First-principles data

When a neutral Ge vacancy in Ge (I41/amd) (under +1% of biaxial strain in the (001) plane, 32-atom cell, from the pure elements) is calculated with GFN1-xTB (tight binding), the ΔEf is 1.0 eV. Measurements on Ge (Fd-3m) find a vacancy formation energy of 192.9 kJ/mol.